{"compound": "H-terminated Ge(110) (one H per surface Ge atom)", "system": "etch step (*Ge)(*GeH)GeI2 + HI(g) → (*Ge)GeI3 + *GeH2 (HI breaking the Ge-Ge chain bond; once the site has reacted with 1 HI), simulation cell of 1.36 nm²", "method": "r2SCAN+rVV10", "remark": "other bonds change too; the saddle covers only a later part of the step", "Ge-I distance at the transition state (a bond that the reaction forms) [Å]": 4.01, "Ge-H distance at the transition state (a bond that the reaction forms) [Å]": 1.78, "scissile I–H bond length in the transition structure [Å]": 1.93, "TS bond distance of the Ge–Ge bond cleaved in the reaction [Å]": 3.34}